DFT results

HSE03 run on Ge3CO8 [C2, No. 5] finished: calculated Eg = 5.2 eV
MACE-MPA-0 (machine-learned potential) run on ordered Sc0.5In0.5N [R-3m, No. 166], biaxial ε∥ = -2%, (10-10) plane (remark: without LO-TO splitting) finished: highest Γ-point phonon frequency = 518 1/cm
rev-vdW-DF2 run on InTaZrC [P-6m2, No. 187] finished: average DOS within approximately ±0.2 eV of the Fermi level = 0.358 states/eV per atom
GGA-PBE run on CdLi2SiO4 [C222_1, No. 20], under uniaxial strain of +0.5% in the [001] direction finished: longest Cd–X distance (X = first-shell neighbor) = 2.234 Å, mean transverse strain ε_trans = -0.169 %
r²SCAN run on CuNb [P4/mmm, No. 123] finished: Debye temperature from elastic constants = 340.1 K
r²SCAN+D3(BJ) run on ordered AlSe0.5S0.5 [P-6m2, No. 187] (remark: doubtful: it includes the strain energy of another functional's geometry) finished: E_form = -0.9 eV atom⁻¹
LDA run on AlBiSb2Te6 [R3m, No. 160] finished: cell volume per atom = 30 Å³ per atom
MACE-MPA-0 (machine-learned potential) run on Cd3BaS4 [Pm-3m, No. 221] (remark: without LO-TO splitting) finished: highest Γ-point phonon frequency = 307 1/cm